First-principles data

With MACE-MPA-0 (machine-learned potential), we obtain for Mg2Zr6Co3Ru5 (Pm) an E_mix (ref. MgZr3Ru4 and MgZr3Co4, both R-3m) of -3.65 meV/atom.